{"compound": "C23H32O6", "space_group": "P1", "method": "r²SCAN+rVV10 shifted to the HSE06 gap", "energy at which direct absorption first reaches 1 per micrometre [eV]": 4.80, "calculated absorption onset energy minus bandgap [eV]": 0.03, "energy at which direct absorption first reaches 10 per micrometre [eV]": 5.23, "absorption coefficient at 589 nm from direct transitions [per μm]": 0.00, "ideal solar cell efficiency for a 0.5 μm thick absorber with direct absorption only [%]": 0.0}
{"compound": "Sr2FeSbO6", "space_group": "P21/c", "method": "r²SCAN+U shifted to the HSE06 gap", "energy at which direct absorption first reaches 1 per micrometre [eV]": 3.92, "calculated absorption onset energy minus bandgap [eV]": 0.44, "energy at which direct absorption first reaches 10 per micrometre [eV]": 4.12, "absorption coefficient at 589 nm from direct transitions [per μm]": 0.00, "ideal solar cell efficiency for a 0.5 μm thick absorber with direct absorption only [%]": 0.1}
{"compound": "CrMnAgCl6", "space_group": "P-31c", "method": "r²SCAN+U shifted to the HSE06 gap", "energy at which direct absorption first reaches 1 per micrometre [eV]": 2.94, "calculated absorption onset energy minus bandgap [eV]": 0.14, "energy at which direct absorption first reaches 10 per micrometre [eV]": 3.13, "absorption coefficient at 589 nm from direct transitions [per μm]": 0.00, "ideal solar cell efficiency for a 0.5 μm thick absorber with direct absorption only [%]": 5.2}
{"compound": "C10H14B2CdCl4N2O4", "space_group": "P-1", "method": "r²SCAN+rVV10 shifted to the HSE06 gap", "energy at which direct absorption first reaches 1 per micrometre [eV]": 4.21, "calculated absorption onset energy minus bandgap [eV]": 0.09, "energy at which direct absorption first reaches 10 per micrometre [eV]": 4.58, "absorption coefficient at 589 nm from direct transitions [per μm]": 0.00, "ideal solar cell efficiency for a 0.5 μm thick absorber with direct absorption only [%]": 0.0}
{"compound": "Ba3MgTaNbO9", "space_group": "P3m1", "method": "r²SCAN shifted to the HSE06 gap", "energy at which direct absorption first reaches 1 per micrometre [eV]": 4.88, "calculated absorption onset energy minus bandgap [eV]": 0.36, "energy at which direct absorption first reaches 10 per micrometre [eV]": 5.16, "absorption coefficient at 589 nm from direct transitions [per μm]": 0.00, "ideal solar cell efficiency for a 0.5 μm thick absorber with direct absorption only [%]": 0.0}
{"compound": "Ba2CuMgV2F14", "space_group": "C2/c", "method": "r²SCAN+U shifted to the HSE06 gap", "energy at which direct absorption first reaches 1 per micrometre [eV]": 3.19, "calculated absorption onset energy minus bandgap [eV]": 0.00, "energy at which direct absorption first reaches 10 per micrometre [eV]": 3.27, "absorption coefficient at 589 nm from direct transitions [per μm]": 0.00, "ideal solar cell efficiency for a 0.5 μm thick absorber with direct absorption only [%]": 1.5}
{"compound": "RbAs2F7", "space_group": "P1", "method": "r²SCAN shifted to the HSE06 gap", "energy at which direct absorption first reaches 1 per micrometre [eV]": 6.54, "calculated absorption onset energy minus bandgap [eV]": 0.07, "energy at which direct absorption first reaches 10 per micrometre [eV]": 6.63, "absorption coefficient at 589 nm from direct transitions [per μm]": 0.00, "ideal solar cell efficiency for a 0.5 μm thick absorber with direct absorption only [%]": 0.0}
{"compound": "La2CaGeO6", "space_group": "R-3", "method": "r²SCAN shifted to the HSE06 gap", "energy at which direct absorption first reaches 1 per micrometre [eV]": 6.53, "calculated absorption onset energy minus bandgap [eV]": 0.26, "energy at which direct absorption first reaches 10 per micrometre [eV]": 6.74, "absorption coefficient at 589 nm from direct transitions [per μm]": 0.00, "ideal solar cell efficiency for a 0.5 μm thick absorber with direct absorption only [%]": 0.0}
{"compound": "MnIn2F4", "space_group": "I4/mmm", "method": "r²SCAN+U shifted to the HSE06 gap", "energy at which direct absorption first reaches 1 per micrometre [eV]": 3.21, "calculated absorption onset energy minus bandgap [eV]": 0.10, "energy at which direct absorption first reaches 10 per micrometre [eV]": 3.87, "absorption coefficient at 589 nm from direct transitions [per μm]": 0.00, "ideal solar cell efficiency for a 0.5 μm thick absorber with direct absorption only [%]": 2.5}
{"compound": "ScNd3O6", "space_group": "R-3", "method": "r²SCAN shifted to the HSE06 gap", "remark": "4f levels left out", "energy at which direct absorption first reaches 1 per micrometre [eV]": 5.95, "calculated absorption onset energy minus bandgap [eV]": 0.17, "energy at which direct absorption first reaches 10 per micrometre [eV]": 6.05, "absorption coefficient at 589 nm from direct transitions [per μm]": 0.00, "ideal solar cell efficiency for a 0.5 μm thick absorber with direct absorption only [%]": 0.0}
{"compound": "C26H40FeN2O2", "space_group": "P-1", "method": "r²SCAN+rVV10 shifted to the HSE06 gap", "energy at which direct absorption first reaches 1 per micrometre [eV]": 6.04, "calculated absorption onset energy minus bandgap [eV]": 1.03, "energy at which direct absorption first reaches 10 per micrometre [eV]": 6.38, "absorption coefficient at 589 nm from direct transitions [per μm]": 0.00, "ideal solar cell efficiency for a 0.5 μm thick absorber with direct absorption only [%]": 0.0}
{"compound": "NiAl2O4", "space_group": "Imma", "method": "r²SCAN+U shifted to the HSE06 gap", "energy at which direct absorption first reaches 1 per micrometre [eV]": 4.71, "calculated absorption onset energy minus bandgap [eV]": 0.68, "energy at which direct absorption first reaches 10 per micrometre [eV]": 5.23, "absorption coefficient at 589 nm from direct transitions [per μm]": 0.00, "ideal solar cell efficiency for a 0.5 μm thick absorber with direct absorption only [%]": 0.0}